crystal; symmetry; case; method; result; expt.
PtNi2Sn; Fm-3m; -; revPBE; "D(E) averaged from about 0.2 eV below to about 0.2 eV above EF 0.661 states/eV per atom; average band velocity magnitude at EF 5.189 10⁵ m/s"; -
zirconium titanium vanadium nitride (ZrTiVN3); P3m1; -1.6% uniaxial strain along [1-100]; GGA-PBE; D(E) averaged from about 0.2 eV below to about 0.2 eV above EF 0.511 states/eV per atom; -
K2IrF6 (potassium hexafluoroiridate(IV)); P-3m1; -; GGA-PBEsol; magnetization M 0.11 μ_B/atom; -
GaSe (gallium selenide); P63/mmc; started as wurtzite; PBE+D3(BJ); "density 5.029 g/cc; mean nearest-neighbour distance 2.641 angstrom; lattice parameter along the a axis 4.575 angstrom; cell parameter along the c axis 5.418 angstrom; shortest interatomic distance involving Ga 2.641 angstrom"; GaSe (hexagonal): density = 5.03 g/cm³ (300 K)
AuCu3-type YSn3; -; -3.6% uniaxial strain along [111]; GGA-PBE; lowest zone-centre optic mode frequency (negative when imaginary) 71.99 cm^-1; -
NiGeSe2; P4mm; on the lattice of PbGeSe2; GGA-PBE; calculated band-gap energy 0.00 eV; -
magnesium zinc oxide (MgZn4O5); R3m; +2% biaxial strain in the (10-10) plane; GGA-PBEsol; "orientationally averaged effective hole mass (harmonic average) 0.499 m_0; energy difference ΔE with respect to the unstrained lattice 5.290 meV per atom; average in-plane stress (σxx + σyy)/2 (tensile > 0) 3.697 GPa"; -
Cd3ZnSSe3; Cm; -; GLLB-SC; orientationally averaged effective hole mass (harmonic average) 0.330 m_0; -